r2SCAN meta-GGA run on ordered Sn0.5Si0.5O2 [P-3m1] finished: conduction-band effective mass = 0.50 m_0